With r2SCAN+D3(BJ), we obtain for PtZr2S3Te3 (Cm) a mean bond length between the Pt site and its 3 nearest neighbours of 2.499 Å.